Crystal	System	Method	Remark	Result
non-polar orthorhombic (Pbcn) HfO2 with N on 9.38% of the anion sites and compensating vacancies on 4.69% of the O sites	Hf32O55N6 cell at its equilibrium lattice parameters	r2SCAN+rVV10	-	average AIM (Bader) charge of Hf 2.68 e; average AIM (Bader) charge of O -1.37 e; average AIM (Bader) charge of N -1.73 e
c-silicon	Au_Si–H_i pair, spin state with total moment 2 μB for defect charge 0 and 1 μB for defect charge -1	HISS	the spin is unsure; such values missed their lab check	classical (Franck-Condon) emission energy for radiative electron capture at charge 0 0.41 eV; vertical optical transition energy for electron ionization at q = -1 0.84 eV; photon energy of vertical emission on hole capture at charge -1, if radiative 0.59 eV; vertical valence-band-to-defect transition energy, initial charge 0 1.02 eV
Ru/Si-terminated RuSi(110) (CsCl structure) with one Si atom at a depth of 4.2 Å replaced by Ge	-	r2SCAN+rVV10 on rescaled rev-vdW-DF2 geometries	the same calculation in rev-vdW-DF2 missed its lab check on pure metals	E_f(Ge_Si) with respect to solid Ge and Si 1.00 eV
pyrrole adsorbed on bare Ge(100), with buckled dimers (p(2×2))	coverage 0.78 per nm², intact	ωB97M-V//r2SCAN+rVV10	the same calculation in r2SCAN+rVV10 missed its lab check	Ead (negative values indicate attraction to the surface) -1.11 eV